Simulation summary

- Ca2Rh3P3 [Immm, #71]: DFT (r2SCAN) shear modulus 67.7 GPa, Young's modulus 173 GPa, Poisson ratio 0.28, density 5.95 g/cm³, hydrostatic bulk modulus 128 GPa, universal anisotropy index 0.20
- MoFe3Pt12 [P4/mmm, #123]: DFT (r2SCAN) states at the Fermi level 0.67 per eV per atom
- Li3Mg2SbO6 [C2/m]: DFT (r2SCAN) field gradient Vzz (Mg) 0.54 ×10²¹ V/m², field gradient's asymmetry (Mg) 0.26, quadrupole coupling size (Mg) 2.61 MHz, highest NQR line (Mg) 0.772 MHz, field gradient Vzz (Sb) 2.64 ×10²¹ V/m², field gradient's asymmetry (Sb) 0.56
- Rh2IrIn4 [R-3m, #166]: DFT (r2SCAN) interband ε2 (0.5 eV) 33, interband ε2 (0.75 eV) 29, interband ε2 (1 eV) 17, interband ε2 (1.25 eV) 15, interband ε2 (1.5 eV) 24, interband ε2 (2 eV) 17
- AgGaSeS [Cc, #9]: DFT (r2SCAN) elastic constant (C11) 93.8 GPa, elastic constant (C12) 39.2 GPa, elastic constant (C13) 51.4 GPa, elastic constant (C22) 97.0 GPa, elastic constant (C23) 54.3 GPa, elastic constant (C33) 70.5 GPa
- Sc4PdCu2Al [R-3m]: DFT (r2SCAN) bulk modulus 96 GPa
- C15H10Cl2O [P-1]: r²SCAN with spin–orbit coupling valence spin splitting 0.00 meV, valence spin splitting coefficient α 0.00 eV Å, conduction spin splitting 0.00 meV, conduction spin splitting coefficient α 0.00 eV Å
- Rh4AuGa3 [P4/mmm, #123]: DFT (r2SCAN) states at Fermi level with spin-orbit coupling 0.44 per eV per atom
- Ni2PtAu [P4/nmm, #129]: DFT (r2SCAN) permittivity at 633 nm (ε1) -13, permittivity at 633 nm (ε2) 18
- Y3AsS6 [Cmc21, #36]: DFT (r2SCAN) hole mass (along c) 0.56 m_e, hole mass (along a) 2.0 m_e, hole mass (along b) 4.1 m_e
- Ba6Sn7S20 [C2/c, #15], 119Sn Mössbauer resonance: r²SCAN+rVV10 mean isomer shift against CaSnO3 or SnO2 1.30 mm/s
- Rb2HfS3 [Cmcm, #63]: r²SCAN+rVV10 nearest neighbours (Hf–S) 2.33 Å, nearest neighbours (Rb–S) 3.32 Å